Computed values

C14H18N4O4 (P21/c); r2SCAN+SOC; valence-band spin splitting Δ<sub>v</sub> 0.00 meV; coefficient α of the SOC-induced valence-band spin splitting 0.00 eV Å; magnitude of the conduction-band spin splitting 0.00 meV; conduction-band spin-splitting coefficient α 0.00 eV Å
Ni<sub>9</sub>CoMn<sub>2</sub> (P4/mmm); DFT-r2SCAN; total magnetic moment per atom 1.31 μ_B/atom
Ni2Pt (P1); DFT-HSE06; calculated band gap 0.00 eV
RuLa<sub>3</sub>Ca (Pmmm); DFT-r2SCAN; enthalpy of formation -0.17 eV/atom
Al<sub>2</sub>PbSe<sub>2</sub>S<sub>2</sub> (Cccm); r2SCAN+rVV10; electric field gradient V<sub>zz</sub> at Pb -9.90 ×10²¹ V/m²; EFG asymmetry parameter η at the Pb site 0.29; electric field gradient V<sub>zz</sub> at Al -1.18 ×10²¹ V/m²; EFG asymmetry parameter η at the Al site 0.33; abs(C<sub>Q</sub>) for Al 4.18 MHz; highest nuclear quadrupole resonance frequency of aluminum 1.23 MHz
Ti<sub>4</sub>MnS<sub>8</sub> (C2/m); DFT-r2SCAN; N(E<sub>F</sub>) 0.30 per eV per atom
Cs2RhCl4F2 (C2/m); r2SCAN+rVV10; 300 K effective density of valence-band states N<sub>V</sub> 5.7e+20 per cm³; energy separation to the next valence band of the same spin 0.00 eV; energy distance to the opposite-spin VBM 0.22 eV
PtHf<sub>2</sub> (I4/mmm); DFT-r2SCAN; avg. Bader vol. (Hf) 16.2 Å³; avg. Bader vol. (Pt) 24.1 Å³